First-principles data

DFT-LDA run on rock-salt ScN [Fm-3m], (001) slab, slab thickness = 11.2 Å finished: average DOS within approximately ±0.2 eV of the Fermi level = 0.016 states/eV per atom
PBE+D3(BJ) run on TaMoS4 [P-6m2] finished: cell parameter a = 3.227 Å, lattice constant c = 12.00 Å
LDA+SOC run on MoReS2Se2 [Cm] finished: computed bandgap energy = 0.00 eV
GGA-PBE run on CdHg3Se2Te2 [Cmm2], Sb substituting for Te, 1 in 8 finished: cell parameter a = 9.097 Å, unit cell dimension b = 9.094 Å, lattice constant c = 6.480 Å, doped-site bond distance d_avg, averaged over the 4 nearest neighbours = 2.767 Å, relative variation of the volume per atom = -0.287 %
WC run on Ag, (001) slab, with a thickness of about 10 Å finished: electron work function = 4.32 eV
GGA-PBE run on LiGaTe2 [R3m], (11-20) surface, 11.0 Å film finished: surface energy per unit area = 0.16 J m-2
AM05 run on YCI, Br_I in a sheet, site fraction 1/8 finished: electron work function = 4.30 eV
RPBE run on Nb3WSi8 [Immm], neutral V_Nb (site 1 of 2), vs. pure elements, 36 atoms/cell (remark: doubtful: it includes the strain energy of another functional's geometry) finished: E_form = 4.27 eV
GGA-PBE run on Ni2Ge [Pnma], (010) slab, slab thickness = 5.8 Å finished: average DOS within approximately ±0.2 eV of the Fermi level = 0.749 states/eV per atom
GGA-PBEsol run on ordered SrHf0.5Ti0.5O3 [I4/m], Zr_Hf, site fraction 1/4 finished: cell parameter a = 5.605 Å, lattice constant c = 8.052 Å, doped-site bond distance d_avg, averaged over the 6 nearest neighbours = 2.074 Å, relative variation of the volume per atom = 0.296 %
GGA-PBE run on 6R-TaSe2 [R3m] (remark: doubtful: it includes the strain energy of another functional's geometry) finished: formation energy per atom = -0.79 eV atom⁻¹
DFT-LDA run on Mg3Cd2ZnSe6 [Cm] finished: bulk modulus K = 59 GPa
DFT-LDA run on L12 ScAl3, (111) slab, slab thickness = 14.1 Å finished: electron work function = 4.50 eV
HSE06@PBE run on Ga6TeSe2S3, sheet finished: computed bandgap energy = 2.69 eV
GGA-PBEsol run on SrYCoO4 [I4mm], (100) slab, slab thickness = 7.4 Å finished: surface energy per unit area = 1.17 J m-2
PET-MAD-S 1.6 (machine-learned potential) run on FeB-type TiSi, (100) slab, slab thickness = 16.3 Å finished: surface energy per unit area = 2.66 J m-2